DFT results

Crystal & Space group & Case & Functional & Remark & Result \\
\hline
In3AlGa2S3Se3 & Cm, monoclinic & 2D form, 1 layer & PBE0@PBE & doubtful & ionisation energy 6.52 eV \\
Sn3Se2S4 & P-1, triclinic & - & r2SCAN+D3(BJ) & - & formation energy -0.53 eV atom⁻¹ \\
Li3As (trilithium arsenide) & P6/mmm, hexagonal & mercury on the lithium site (HgLi) (2-fold site), 1 in 24 & r2SCAN & doubtful: it includes the strain energy of another functional's geometry & substitution energy 1.40 eV \\
TiO2 (titanium(IV) oxide) & - & (101)-oriented slab, about 10 Å thick, with Se for the outermost O & PBEsol & - & ionisation energy 6.37 eV \\
Zr2PtNiSn2 & R3m & - & MACE-MPA-0 (machine-learned potential) & - & lowest zone-center optical phonon frequency (negative if imaginary) 86.44 cm-1 \\
Hf3Nb2Ga3 & P6_3/mcm, hexagonal & - & LDA & - & electronic DOS in a window of about ±0.4 eV centered on the Fermi energy 0.546 states/eV per atom \\
ordered Sr0.5Ca0.5O & R-3m, rhombohedral & nitrogen on the oxygen site (NO), 1 in 14 & PBE & doubtful: it includes the strain energy of another functional's geometry & substitution energy 5.42 eV \\
Hf3CN2 & P-3m1, trigonal & - & LDA & - & volume per atom 11.4 Å^3/atom \\
InGaAl4N6 & Pm, monoclinic & - & PBE & - & avg. distance from Ga to its 4 NNs 1.982 Å; avg. distance from In to its 4 NNs 2.122 Å \\
Sn2SeTe & R-3m & As substituting for Se, 25% As & mBJ & - & calculated max. energy gap near EF 0.254 eV; calculated HOMO-LUMO gap 0.000 eV \\
Hf2GeSiO8 & I-4m2, tetragonal & neutral native oxygen interstitial (O_i), 48-atom cell, from the pure elements & MACE-MPA-0 (machine-learned potential) & - & defect formation enthalpy ΔHf 2.47 eV \\
B20 cobalt monosilicide & - & neutral missing silicon atom (VSi), 32-atom cell, Co-rich & PBEsol & - & defect formation enthalpy ΔHf 1.63 eV \\
B3 zinc monoxide & - & (110) surface plane, 6.4 Å film & SevenNet-l3i5 (machine-learned potential) & - & E_surf 0.88 J/m^2 \\
HfSeTe & P3m1, trigonal & neutral missing selenium atom (VSe), 27-atom cell & r2SCAN+D3(BJ) & - & average nearest-neighbor outward relaxation at the defect site 0.359 Å; largest host-atom relaxation distance 0.361 Å \\
InAlO3 & R-3, rhombohedral & - & r2SCAN & - & calculated max. energy gap near EF 3.323 eV; calculated HOMO-LUMO gap 3.323 eV \\
ordered In0.6Ga0.4P & Cm, monoclinic & magnesium on the indium site (MgIn) (site 2 of 3), 1 in 9 & PBE & - & calculated max. energy gap near EF 0.435 eV; calculated HOMO-LUMO gap 0.000 eV \\